DFT results

## Ta5NbO15 (space group P1)
r2SCAN+D3(BJ)-ATM results
remark: doubtful: it includes the strain energy of another functional's geometry
formation energy: -3.00 eV/atom

## pyrite-type PdSe2
PET-MAD-S 1.6 (machine-learned potential) results
formation energy: -0.29 eV/atom

## ZrSi2N4 (space group Fd-3m)
SCAN results
formation energy: -1.13 eV/atom

## Na2ClBr (space group R-3m)
PBE+D4 results
remark: doubtful: it includes the strain energy of another functional's geometry
formation energy: -1.88 eV/atom

## PdNiSi2 (space group Pmn21)
DFT (LDA) results
remark: doubtful: it includes the strain energy of another functional's geometry
formation energy: -0.56 eV/atom

## RuIr (space group P-6m2)
DFT (LDA) results
remark: doubtful: it includes the strain energy of another functional's geometry
formation energy: -0.03 eV/atom

## HfPt2SSe5 (space group Cm)
DFT (LDA) results
remark: doubtful: it includes the strain energy of another functional's geometry
formation energy: -0.71 eV/atom

## Cd2In3GaS8 (space group C2)
DFT (LDA) results
remark: doubtful: it includes the strain energy of another functional's geometry
formation energy: -0.65 eV/atom